First-principles data

SiSeF8 [P-3] by r2SCAN+rVV10 → volumetric mass density 3.14 g/cc, signed distance to the hull of all other phases (positive above) -16 meV per atom, cohesive energy E_c 4.09 eV/atom
GdRuO4 [P-1, No. 2] by r2SCAN meta-GGA → volumetric mass density 7.27 g/cc, signed distance to the hull of all other phases (positive above) -34 meV per atom, cohesive energy E_c 5.86 eV/atom
RaSnWO6 [Pc, No. 7], no spin by r2SCAN meta-GGA → volumetric mass density 7.07 g/cc, cohesive energy E_c 5.70 eV/atom
chalcopyrite silver aluminum diselenide by r2SCAN+rVV10 → volumetric mass density 5.01 g/cc, cohesive energy E_c 3.79 eV/atom [lab value: density = 5.07 g/cm³ (chalcopyrite, X-ray)]
MnSn2O6 [P42/mnm] by r2SCAN+U → volumetric mass density 6.43 g/cc, signed distance to the hull of all other phases (positive above) 35 meV per atom
Sn2MoO7 [P-1] by r2SCAN+rVV10 → volumetric mass density 6.28 g/cc, signed distance to the hull of all other phases (positive above) 40 meV per atom, cohesive energy E_c 5.26 eV/atom
SrAgTiNbO6 [I-4, No. 82] by r2SCAN meta-GGA → volumetric mass density 5.94 g/cc, cohesive energy E_c 6.04 eV/atom
LaPd2VO6 [P-1, No. 2] by r2SCAN meta-GGA → volumetric mass density 5.79 g/cc, signed distance to the hull of all other phases (positive above) 46 meV per atom, cohesive energy E_c 5.55 eV/atom
MnHfN2 [P63mc] by r2SCAN meta-GGA → volumetric mass density 8.83 g/cc, signed distance to the hull of all other phases (positive above) 9 meV per atom, cohesive energy E_c 6.12 eV/atom
CrFeP [P-62m] by r2SCAN meta-GGA → volumetric mass density 6.66 g/cc, signed distance to the hull of all other phases (positive above) 53 meV per atom, cohesive energy E_c 4.30 eV/atom, total density of states (TDOS) at E_F 0.36 per eV per atom
CrZn3P4 [P-1, No. 2] by r2SCAN+rVV10 → volumetric mass density 4.60 g/cc, signed distance to the hull of all other phases (positive above) 250 meV per atom, cohesive energy E_c 2.98 eV/atom, total density of states (TDOS) at E_F 0.02 per eV per atom
SrCaSc2O5 [P2_1/m, No. 11] by r2SCAN meta-GGA → volumetric mass density 4.29 g/cc, signed distance to the hull of all other phases (positive above) 26 meV per atom, cohesive energy E_c 6.43 eV/atom
Ba5Mn3Ru2O15 [R-3m, No. 166] by r2SCAN+U → volumetric mass density 6.39 g/cc
Cr3B2 [P4/mbm, No. 127] by r2SCAN meta-GGA → volumetric mass density 6.64 g/cc, cohesive energy E_c 4.87 eV/atom, total density of states (TDOS) at E_F 0.658 per eV per atom [lab value: Cr3B2 (phase not stated): density = 6.14 g/cm³ (288 K)]
Cu2Mn3Te4 [I-42m, No. 121] by r2SCAN+rVV10 → volumetric mass density 5.81 g/cc, cohesive energy E_c 3.54 eV/atom
Hf2Si3Bi2 [Pmmn, No. 59], no spin by r2SCAN+rVV10 → volumetric mass density 9.40 g/cc, cohesive energy E_c 5.03 eV/atom, total density of states (TDOS) at E_F 0.384 per eV per atom
Cu12Fe17RuO40 [C2/m] by r2SCAN meta-GGA → volumetric mass density 5.55 g/cc, signed distance to the hull of all other phases (positive above) 36 meV per atom, cohesive energy E_c 4.82 eV/atom
Hf3AlN [Cmcm, No. 63] by SCAN → volumetric mass density 11.69 g/cc, total density of states (TDOS) at E_F 0.47 per eV per atom [lab value: Hf3AlN (phase not stated): density = 11.2 g/cm³ (ceramic)]
ScNbO3 [Cmc2_1, No. 36] by r2SCAN meta-GGA → volumetric mass density 5.21 g/cc, signed distance to the hull of all other phases (positive above) 17 meV per atom, cohesive energy E_c 7.03 eV/atom
CeFeAl3Si [P2_1/m, No. 11] by r2SCAN meta-GGA → volumetric mass density 4.88 g/cc, signed distance to the hull of all other phases (positive above) 135 meV per atom, cohesive energy E_c 4.35 eV/atom, total density of states (TDOS) at E_F 0.78 per eV per atom
InC [F-43m] by r2SCAN+rVV10 → volumetric mass density 6.29 g/cc, signed distance to the hull of all other phases (positive above) 1332 meV per atom, cohesive energy E_c 3.85 eV/atom, total density of states (TDOS) at E_F 0.68 per eV per atom
Fe2Ga3Al5 [Cm, No. 8] by r2SCAN meta-GGA → volumetric mass density 5.07 g/cc, signed distance to the hull of all other phases (positive above) 53 meV per atom, cohesive energy E_c 3.69 eV/atom, total density of states (TDOS) at E_F 0.29 per eV per atom
Sr2TaP2 [P-1, No. 2] by r2SCAN meta-GGA → volumetric mass density 4.56 g/cc, signed distance to the hull of all other phases (positive above) 127 meV per atom, cohesive energy E_c 4.68 eV/atom, total density of states (TDOS) at E_F 0.21 per eV per atom
TiTaMoAu [P4/nmm, No. 129] by r2SCAN meta-GGA → volumetric mass density 12.94 g/cc, cohesive energy E_c 5.67 eV/atom, total density of states (TDOS) at E_F 0.864 per eV per atom
Ru4B [P6_3/mmc, No. 194] by r2SCAN meta-GGA → volumetric mass density 11.29 g/cc, signed distance to the hull of all other phases (positive above) 123 meV per atom, cohesive energy E_c 6.29 eV/atom, total density of states (TDOS) at E_F 0.69 per eV per atom
NiSi3 [R-3m, No. 166] by r2SCAN meta-GGA → volumetric mass density 3.77 g/cc, signed distance to the hull of all other phases (positive above) 59 meV per atom, cohesive energy E_c 4.87 eV/atom, total density of states (TDOS) at E_F 0.18 per eV per atom
Al2Ti3O5 [C2/c, No. 15] by r2SCAN+U → volumetric mass density 4.51 g/cc, signed distance to the hull of all other phases (positive above) 173 meV per atom
silver niobium oxide [Fd-3m, No. 227] by r2SCAN meta-GGA → volumetric mass density 5.85 g/cc, cohesive energy E_c 5.57 eV/atom [lab value: AgNbO3 (phase not stated): density = 6.8 g/cm³ (theoretical (X-ray) density)]
B4C [Cmc21] by r2SCAN meta-GGA → volumetric mass density 2.54 g/cc, signed distance to the hull of all other phases (positive above) 9 meV per atom, cohesive energy E_c 6.59 eV/atom [lab value: B4C (R-3m): density = 2.52 g/cm³ (rhombohedral); B4C (rhombohedral, R-3m): cohesive energy = 6.36 eV per atom (atomization energy from thermochemical data at 298 K)]
InTe2 [Cc, No. 9] by r2SCAN+rVV10 → volumetric mass density 5.92 g/cc, signed distance to the hull of all other phases (positive above) 91 meV per atom, cohesive energy E_c 2.82 eV/atom
CaMn2GeN4 [P2_1/c, No. 14] by r2SCAN meta-GGA → volumetric mass density 4.98 g/cc, signed distance to the hull of all other phases (positive above) 49 meV per atom, cohesive energy E_c 4.60 eV/atom, total density of states (TDOS) at E_F 0.09 per eV per atom
RhHfO2(BO3) [Pc, No. 7] by r2SCAN meta-GGA → volumetric mass density 7.93 g/cc, signed distance to the hull of all other phases (positive above) 29 meV per atom, cohesive energy E_c 6.52 eV/atom